DFT results

| crystal | space group | theory | energy of formation [eV/atom] |
|---|---|---|---|
| rubidium indium molybdate | #164 | r2SCAN meta-GGA | -2.14 |
| Y2TeS2 | #71 | r2SCAN+rVV10 | -2.17 |